Computed values

- trigonal Hf₈NiC₄S₈ (P3m1, trigonal): GGA-PBEsol K0 85 GPa